First-principles data

Crystal & Space group & Case & Functional & Remark & Result \\
\hline
NiSi (nickel silicide) & Pnma, orthorhombic & randomly distributed substitutional C on Si sites, 6.2 defects per 100 lattice sites, i.e. 12% of the Si sublattice & PBEsol & - & shortest distance from C to the nearest C 2.85 Å; shortest distance from C to the nearest Si 2.16 Å; shortest distance from C to the nearest Ni 1.86 Å; shortest distance from Si to the nearest Si 2.49 Å; shortest distance from Si to the nearest Ni 2.18 Å; shortest distance from Ni to the nearest Ni 2.34 Å \\
W & Im$\bar{3}$m, cubic & randomly distributed C interstitials, c = 12.0/100 per lattice site & PBEsol & - & shortest distance from C to the nearest C 2.58 Å; shortest distance from C to the nearest W 1.88 Å; shortest distance from W to the nearest W 2.46 Å \\
TaN (tantalum nitride) & Fm$\bar{3}$m, cubic & randomly distributed substitutional C on N sites, 5.8 defects per 100 lattice sites, i.e. 12% of the N sublattice & PBEsol & the perfect host distorts too & shortest distance from C to the nearest C 3.01 Å; shortest distance from C to the nearest N 2.92 Å; shortest distance from C to the nearest Ta 2.12 Å; shortest distance from N to the nearest N 2.83 Å; shortest distance from N to the nearest Ta 2.10 Å; shortest distance from Ta to the nearest Ta 2.77 Å \\
amorphous Ta30Al45C25 & - & melt-quenched & PBEsol & some light atoms bonded to each other; a learned potential made the glass & shortest distance from C to the nearest C 1.46 Å; shortest distance from C to the nearest Ta 2.02 Å; shortest distance from C to the nearest Al 1.94 Å; shortest distance from Ta to the nearest Ta 2.73 Å; shortest distance from Ta to the nearest Al 2.57 Å; shortest distance from Al to the nearest Al 2.47 Å \\
HfN (hafnium nitride) & Fm$\bar{3}$m, cubic & randomly distributed substitutional C on N sites, 12.0 defects per 100 lattice sites, i.e. 24% of the N sublattice & PBEsol & - & shortest distance from C to the nearest C 3.18 Å; shortest distance from C to the nearest N 3.15 Å; shortest distance from C to the nearest Hf 2.22 Å; shortest distance from N to the nearest N 3.13 Å; shortest distance from N to the nearest Hf 2.23 Å; shortest distance from Hf to the nearest Hf 3.15 Å \\